DFT results

* MnAuNiIn (P4_2/mmc): LDA (remark: doubtful: it includes the strain energy of another functional's geometry) total-energy difference E − E(ordered F-43m) 31.31 meV per atom
* ZrNF (P-43m): PBEsol total-energy difference E − E(ordered F-43m) -123.8 meV per atom
* ZrPtGe (P-43m): vdW-DF (remark: doubtful: it includes the strain energy of another functional's geometry) total-energy difference E − E(ordered F-43m) 384.6 meV per atom
* ordered Ba0.5Sr0.5Hf0.5Zr0.5O3 (P4/nmm): MACE-MPA-0 (machine-learned potential) total-energy difference E − E(ordered F-43m) 1.135 meV per atom